Computed values

Q: What does r2SCAN+rVV10 give for the band of the bend of SiH bonded to three Si (6 modes per cell) at the reacting site before the step Si-H* + Si(nPr)Cl3 → Si-Si(nPr)Cl2* + HCl on Si(100)-(2×1) with the dangling bond of each dimer atom saturated by H (1.2 nm² per periodic cell)?
A: The harmonic frequency ω of the band's lowest-frequency mode is 609 1/cm and the position of the band's highest-lying mode in the harmonic approximation is 625 1/cm.

Task: estimate the r2SCAN+rVV10 result for the band of the torsion of OH bonded to Si (2 modes per cell) at the reacting site before the step Hf-O-H* + HfCl4 → Hf-O-HfCl3* + HCl (earlier: HfCl4 binds at O-H and loses Cl as HCl, then H2O replaces the grafted group's Cl with OH, releasing HCl (three times)) on α-cristobalite SiO2(101) with 4.9 single silanols per nm² (1.6 nm² cell) (remark: such values missed their lab check in r2SCAN+rVV10).
Answer: harmonic frequency ω of the band's lowest-frequency mode 814 1/cm, position of the band's highest-lying mode in the harmonic approximation 839 1/cm, harmonic wavenumber for polarization perpendicular to the surface 816 1/cm and ν̃_harm for in-plane polarised light 829 1/cm

Q: What does r2SCAN+rVV10 give for the band of the scissor of NH2 bonded to Si (7 modes per cell) at the reacting site before the step N-H* + MoCl5 → N-MoCl4* + HCl on β-Si3N4(0001) functionalized with NH2 at 6.0/nm² and NH at 6.0/nm² (1.5 nm² per periodic cell) (remark: such values missed their lab check in r2SCAN+rVV10)?
A: The harmonic frequency ω of the band's lowest-frequency mode is 1522 1/cm, the position of the band's highest-lying mode in the harmonic approximation is 1538 1/cm, the harmonic wavenumber for polarization perpendicular to the surface is 1538 1/cm and the ν̃_harm for in-plane polarised light is 1523 1/cm.

Q: What does r2SCAN+rVV10 give for the band of the antisymmetric Mo-F stretch of F bonded to Mo (the lower in wavenumber of 2 such; 2 modes per cell) at the reacting site after the step O-MoF5* + H2O → O-MoF4(OH)* + HF (earlier: MoF6 binds at O-H and loses F as HF) on (0001)-oriented α-Al2O3 with a hydroxylated surface (15.3 bridging OH sites/nm²) (1.4 nm² per periodic cell) (remark: such values missed their lab check in r2SCAN+rVV10; the product may have lower forms; less sure, as it couples to atoms that were held)?
A: The harmonic frequency ω of the band's lowest-frequency mode is 560 1/cm, the position of the band's highest-lying mode in the harmonic approximation is 578 1/cm, the harmonic wavenumber for polarization perpendicular to the surface is 578 1/cm and the ν̃_harm for in-plane polarised light is 564 1/cm.